According to r2SCAN with HSE06 band edges, interstitial H in SrZnAsF (P4/nmm) (in the growth that favours it most) has an E_f(q = +1, E_F = E_VBM) of 1.19 eV and an E_f(q = -1, E_F = E_VBM) of 3.24 eV.

At the r2SCAN with HSE06 band edges level, a barium substitutional on potassium in monoclinic K₂Ca₆Si₄O₁₅ (P2/c, no. 13) (growth conditions giving the lowest defect formation energy) shows an E_f(q = +1, E_F = E_VBM) of -3.64 eV.

According to r2SCAN with HSE06 band edges, hydrogen at an interstitial site in trigonal CdZn₄S₅ (P3m1, no. 156) (growth conditions giving the lowest defect formation energy) has an E_f(q = +1, E_F = E_VBM) of 0.62 eV and an E_f(q = -1, E_F = E_VBM) of 3.77 eV.

According to r2SCAN with HSE06 band edges, a strontium self-interstitial in tetragonal SrBe₂N₂ (I4/mcm, no. 140) (growth conditions giving the lowest defect formation energy) has an E_f(q = +2, E_F = E_VBM) of 0.84 eV, an E_f(q = +1, E_F = E_VBM) of 3.35 eV, an E_f(q = 0, E_F = E_VBM) of 6.30 eV and an E_f(q = -1, E_F = E_VBM) of 9.79 eV.

According to r2SCAN with HSE06 band edges, a magnesium substitutional on erbium in rhombohedral NaErS₂ (R-3m, no. 166) (growth conditions giving the lowest defect formation energy) has an E_f(q = +1, E_F = E_VBM) of 0.75 eV, an E_f(q = 0, E_F = E_VBM) of 1.00 eV and an E_f(q = -1, E_F = E_VBM) of 1.50 eV.

According to r2SCAN with HSE06 band edges, a zirconium substitutional on titanium in tetragonal perovskite BTO (growth conditions giving the lowest defect formation energy) (remark: By its imaginary polar vibration the perfect crystal would distort at 0 K, and these numbers are for the undistorted form) has an E_f(q = 0, E_F = E_VBM) of 0.07 eV.

According to r2SCAN with HSE06 band edges, a nickel substitutional on gallium in trigonal InGa₃N₄ (P3m1, no. 156) (1b site at (1/3, 2/3, 0.26), chemical potentials set by the host's decomposition phases) (remark: further charges may be stable) has an E_f(q = +1, E_F = E_VBM) of 2.93 eV, an E_f(q = 0, E_F = E_VBM) of 2.37 eV and an E_f(q = -1, E_F = E_VBM) of 3.75 eV.

At the r2SCAN with HSE06 band edges level, a fluorine substitutional on sulfur in orthorhombic Li₂CdSiS₄ (Pmn2₁, no. 31) (4b lattice site, (x, y, z) = (0.22, 0.83, 0.88), growth limit where this defect forms most easily) shows an E_f(q = +1, E_F = E_VBM) of -1.00 eV and an E_f(q = -1, E_F = E_VBM) of 4.31 eV.

According to r2SCAN with HSE06 band edges, an antimony-on-cesium antisite defect in orthorhombic cesium tetrafluoroantimonate(III) (CsSbF₄) (Pbam, no. 55) (at (0.09, 0.12, 0), Wyckoff 4g, synthesis conditions most conducive to this defect) (remark: From another starting structure this defect rearranged the whole cell, so a lower form exists, its energies are upper limits, and its levels may be wrong) has an E_f(q = -3, E_F = E_VBM) of 14.11 eV and an E_f(q = -4, E_F = E_VBM) of 17.95 eV.

According to r2SCAN with HSE06 band edges, lithium at an interstitial site in rhombohedral calcium cyanamide (CaCN₂) (R-3m, no. 166) (growth conditions giving the lowest defect formation energy) (remark: further charges may be stable) has an E_f(q = +1, E_F = E_VBM) of -2.33 eV.

At the r2SCAN with HSE06 band edges level, a chlorine substitutional on sulfur in monoclinic gallium sesquisulfide (Wyck. 4a, frac. coords. 0.2 0.09 0.63, most defect-favoring growth limit) shows an E_f(q = +1, E_F = E_VBM) of -0.89 eV, an E_f(q = -1, E_F = E_VBM) of 3.46 eV, an E_f(q = -2, E_F = E_VBM) of 6.69 eV and an E_f(q = -3, E_F = E_VBM) of 9.96 eV.

According to r2SCAN with HSE06 band edges, a silver vacancy in cubic silver(I) oxide (in equilibrium with the host's decomposition products) (remark: further charges may be stable) has an E_f(q = -1, E_F = E_VBM) of 1.62 eV.

At the r2SCAN with HSE06 band edges level, a europium substitutional on bismuth in triclinic Bi₄V₂O₁₁ (P-1, no. 2) (2i site, fractional coordinates 0.25, 0.47, 0.66, growth regime where this defect forms most readily) shows an E_f(q = 0, E_F = E_VBM) of 0.21 eV and an E_f(q = -1, E_F = E_VBM) of 2.43 eV.

According to r2SCAN+rVV10 with HSE06 band edges, an antimony substitutional on selenium in monoclinic bismuth diselenide (BiSe₂) (C2/m, no. 12) (4i site, fractional coordinates 0.42, 0, 0.04, growth regime where this defect forms most readily) (remark: further charges may be stable) has an E_f(q = +1, E_F = E_VBM) of 0.79 eV and an E_f(q = -1, E_F = E_VBM) of 1.99 eV.

According to r2SCAN with HSE06 band edges, a fluorine substitutional on selenium in monoclinic MgZn₂Se₃ (Cc, no. 9) (Wyck. 4a, frac. coords. 0.37 0.41 0.12, most defect-favoring growth limit) has an E_f(q = +1, E_F = E_VBM) of -0.24 eV, an E_f(q = 0, E_F = E_VBM) of 2.42 eV and an E_f(q = -1, E_F = E_VBM) of 4.13 eV.

At the r2SCAN with HSE06 band edges level, interstitial H in GeTa2O6 (Cc) (in the growth that favours it most) shows an E_f(q = +1, E_F = E_VBM) of -0.59 eV and an E_f(q = -1, E_F = E_VBM) of 4.59 eV.